Computed values

gas-phase silylation TS for Ga(CH3)3 + SiHCl3 → Ga(SiCl3)(CH3)2 + CH4, reaction path with spin multiplicity 1; ωB97X-D3(BJ); interatomic distance R(Ga-C) of the cleaving bond 2.16 Å; Ga-C Mayer bond order (breaking bond) 0.62; interatomic distance R(H-Si) of the cleaving bond 1.82 Å; H-Si Mayer bond order (breaking bond) 0.41; distance between the Ga and Si atoms of the bond being made 2.66 Å; Mayer's bond order for the nascent gallium-silicon bond 0.35
step in which adsorbed RhCl(CO)2 and adsorbed H react to give adsorbed Rh(CO)2 and adsorbed HCl on Al/Rh-terminated RhAl(110); RPBE//rev-vdW-DF2 (remark: this method puts whole depositions too far uphill); energy change of the surface reaction, each species adsorbed on its own 0.43 eV
ZrO2:Ba (Pca2₁, 3.12% cation-site substitution, 1.56% of O sites vacant for charge balance), in-plane lattice fixed to the polar phase's (111) plane at -3% biaxial strain, most stable orientation of this phase, one Zr31BaO63 special quasirandom structure; r2SCAN+rVV10 (remark: not checked against measurements); energy difference from the polar Pca2_1 film, E − E_film(Pca2_1) 0.0 meV per formula unit
3C-carborundum, Be_C, charge q = 0, 2S = 2; HSE06 (partly with r2SCAN force constants) + T-matrix and Boltzmann transport (remark: the same calculation in r2SCAN missed its lab check; leaves out scattering by the defect's spin or reorientation; may not be converged in the phonon mesh; from a small supercell, whose images affect the defect strongly); critical defect concentration for a 10% drop in κL at room temperature 1.6e+18 cm^-3; critical defect concentration for a 50% drop in κL at room temperature 3.1e+19 cm^-3
isolated neutral He–Tc atom pair, lowest electronic state found, relative to the separated-atom limit; scalar-relativistic MP2 (remark: not checked against measurements); two-body interaction energy at 1.3 Å separation 4.698 eV; two-body interaction energy at 1.4 Å separation 3.365 eV; two-body interaction energy at 1.5 Å separation 2.646 eV; two-body interaction energy at 1.6 Å separation 2.083 eV; two-body interaction energy at 1.8 Å separation 1.307 eV; two-body interaction energy at 2 Å separation 0.864 eV
the gas-phase dissociative electron attachment e⁻ + Zr(O)H → ZrH + O⁻; CCSD(T)//ωB97X-D3(BJ) (remark: not checked against measurements; some of this molecule's thresholds have a large triples correction; a ground state's spin is unsure); thermochemical reaction threshold ΔE(0 K) 6.78 eV
N(CH3)2 transfer from adsorbed AlH(N(CH3)2) to the Mo(110) surface (leaving adsorbed AlH); harmonic transition-state theory on r2SCAN+rVV10//rev-vdW-DF2 (remark: the same calculation in rev-vdW-DF2 missed its lab check on barriers; a bond is so stretched that an adsorbate may be little more than its pieces; the barrier may be far too high, as the path may not begin at the reactant's lowest pose); log10(kf/s⁻¹) at 200 °C 6.8; log10(kf/s⁻¹) at 300 °C 7.9; log10(kf/s⁻¹) at 400 °C 8.7
low-density amorphous structure of InGaZnO4 at 4.75 grams per cubic centimetre, Ga atom (neighbours O at 1.81, 1.81 and 1.85 Å; H at 1.65 Å; nearest metal In at 2.95 Å; 1.65 Å from the defect) at an O vacancy holding one H (charge -1; as H on metal; the missing O was bonded to 2 In and 1 Ga; nearest metals Ga at 1.9 Å, In at 2.0 Å, In at 3.1 Å, Zn at 3.1 Å and In at 3.8 Å); LAK ΔSCF on r2SCAN geometries (remark: not checked against measurements; a learned potential made the glass; it may ionize in a larger cell; metals trap two of the electrons, and in HSE06 such forms are almost never as stable as charge +1; without the cell's charged background, about 0.2 eV higher per unit of positive charge); ΔEB(Ga 2p) with respect to the pristine-film Ga average 0.19 eV